r²SCAN with HSE06 band edges predicts that interstitial Cu in alpha-AlF3 (R-3c) (remark: a lower state may be missing; less sure for a partly filled d or f shell; the host's gap may be too narrow) has a (+/0) defect level above the top of the valence band of 8.92 eV, a (+/0) defect level below the bottom of the conduction band of 1.60 eV, a (0/-) defect level above the top of the valence band of 9.19 eV and a (0/-) defect level below the bottom of the conduction band of 1.33 eV.